compound & symmetry & case & functional & remark & result \\
\hline
cubic ZnTe & F$\bar{4}$3m, #216 & substitutional chlorine impurity at the tellurium site ($\mathrm{Cl_{Te}}$), μ$_{tot}$(q = 0) = 1 μB, μ$_{tot}$(q = -1) = 0 μB & r2SCAN meta-GGA & one charge is never the lowest (negative U); this method missed its lab check & acceptor level (0/-1) above E$_{v}$ 0.93 eV; acceptor level (0/-1) below E$_{c}$ 0.87 eV \\
monoclinic ZrO$_{2}$ & - & fluorine–chlorine complex ($\mathrm{F_{i}}$–$\mathrm{Cl_{O}}$), most stable geometry for each charge state & r2SCAN meta-GGA & one charge would lose its carrier to a band; not checked against measurements & acceptor level (0/-1) above E$_{v}$ 4.17 eV; pressure coefficient of the (0/-1) transition level relative to the valence band maximum 18 meV/GPa; ∂(E$_{CBM}$ − ε(0/-1))/∂P -17 meV/GPa \\
C & Fd-3m & B on C's site next to Ge on C's site, in its lowest form at each charge & r2SCAN meta-GGA & - & donor level (+1/0) above E$_{v}$ 0.05 eV; pressure coefficient of the (+1/0) transition level relative to the valence band maximum 1 meV/GPa; ∂(E$_{CBM}$ − ε(+1/0))/∂P 4 meV/GPa \\
wurtzite BeO & - & substitutional tantalum impurity at the beryllium site ($\mathrm{Ta_{Be}}$) & G0W0 from r2SCAN + r2SCAN relaxation energies & spin-orbit coupling matters here, and is left out; less sure for a partly filled d or f shell; an unsure finite-size correction; a charge may not be stable; the host's gap may be too narrow; not converged with the cell's size; not checked against measurements & triple acceptor level (-2/-3) above E$_{v}$ 9.01 eV \\
cubic In$_{3}$AlAs$_{4}$ & P$\bar{4}$3m, #215 & interstitial platinum ($\mathrm{Pt_{i}}$), alloy with an ordered atomic arrangement & HSE06 hybrid DFT & a lower state may be missing; spin-orbit coupling matters here, and is left out; less sure for a partly filled d or f shell; this method missed its lab check & donor level (+1/0) above E$_{v}$ 0.31 eV; donor level (+1/0) below E$_{c}$ 0.73 eV \\
monoclinic HfO$_{2}$ & P2$_{1}$/c, #14 & interstitial tungsten ($\mathrm{W_{i}}$), most stable geometry for each charge state & HSE06 hybrid DFT & not checked against measurements & double donor level (+2/+1) above E$_{v}$ 3.87 eV; pressure coefficient of the (+2/+1) transition level relative to the valence band maximum 15 meV/GPa; ∂(E$_{CBM}$ − ε(+2/+1))/∂P -15 meV/GPa \\
monoclinic As2Se3 & P21/c & Cr on As's site, on the 4e site with 3 Se neighbours at a mean 2.42 Å & HSE06 hybrid DFT & less sure for a partly filled d or f shell; a charge may not be stable; this method missed its lab check & donor level (+1/0) above E$_{v}$ 0.05 eV; donor level (+1/0) below E$_{c}$ 1.99 eV \\
cubic MgZn$_{7}$Se$_{8}$ & F$\bar{4}$3m, #216 & substitutional phosphorus impurity at the selenium site ($\mathrm{P_{Se}}$), ordered-alloy host, Wyckoff position 16e, coordinated by 3 Zn and 1 Mg (mean bond length 2.47 Å) & DD-RSH-CAM & a lower state may be missing; this method missed its lab check & donor level (+1/0) above E$_{v}$ 0.51 eV; donor level (+1/0) below E$_{c}$ 2.69 eV; acceptor level (0/-1) above E$_{v}$ 1.02 eV; acceptor level (0/-1) below E$_{c}$ 2.18 eV \\
rutile GeO$_{2}$ & - & substitutional cadmium impurity at the germanium site ($\mathrm{Cd_{Ge}}$), most stable geometry for each charge state & HSE06 hybrid DFT & not checked against measurements & acceptor level (0/-1) above E$_{v}$ 0.72 eV; pressure coefficient of the (0/-1) transition level relative to the valence band maximum 23 meV/GPa; ∂(E$_{CBM}$ − ε(0/-1))/∂P 30 meV/GPa \\
cubic Y$_{2}$O$_{3}$ & Ia$\bar{3}$, #206 & substitutional scandium impurity at the yttrium site ($\mathrm{Sc_{Y}}$), most stable geometry for each charge state & DD-r2SCAN & not checked against measurements & acceptor level (0/-1) above E$_{v}$ 6.20 eV; pressure coefficient of the (0/-1) transition level relative to the valence band maximum 21 meV/GPa; ∂(E$_{CBM}$ − ε(0/-1))/∂P 8 meV/GPa \\
zinc-blende CdS & F$\bar{4}$3m, #216 & interstitial potassium ($\mathrm{K_{i}}$) & HSE06 + a hydrogenic model with r2SCAN's band mass & a lower state may be missing; this method missed its lab check & donor level (+1/0) above E$_{v}$ 2.08 eV; donor level (+1/0) below E$_{c}$ 0.03 eV \\
MgZnSe2 & P-4m2 & Sr on Mg's site, an ordered alloy & DD-RSH-CAM & - & transition level (+2/0) above E$_{v}$ 0.32 eV; transition level (+2/0) below E$_{c}$ 3.43 eV \\
wurtzite GaN & P6$_{3}$mc, #186 & nitrogen–manganese complex ($\mathrm{N_{i}}$–$\mathrm{Mn_{Ga}}$), most stable geometry for each charge state & DD-r2SCAN & not checked against measurements & acceptor level (0/-1) above E$_{v}$ 2.60 eV; pressure coefficient of the (0/-1) transition level relative to the valence band maximum -4 meV/GPa; ∂(E$_{CBM}$ − ε(0/-1))/∂P 42 meV/GPa \\
cubic InAl$_{3}$As$_{4}$ & P$\bar{4}$3m, #215 & interstitial platinum ($\mathrm{Pt_{i}}$), alloy with an ordered atomic arrangement & r2SCAN with HSE06 band edges & a lower state may be missing; spin-orbit coupling matters here, and is left out; less sure for a partly filled d or f shell & donor level (+1/0) above E$_{v}$ 0.46 eV; donor level (+1/0) below E$_{c}$ 1.69 eV \\
Ni atom inserted into amorphous GeSe & - & average of the lowest-energy sites of the cells & PBEsol on r2SCAN geometries & not checked against measurements; a learned potential made the glass & acceptor level (0/-1) above E$_{v}$ 0.63 eV \\
InAl3P4 & P-43m & Be on In's site, an ordered alloy & DD-RSH-CAM + a hydrogenic model with r2SCAN's band mass & this method missed its lab check & acceptor level (0/-1) above E$_{v}$ 0.14 eV; acceptor level (0/-1) below E$_{c}$ 2.41 eV \\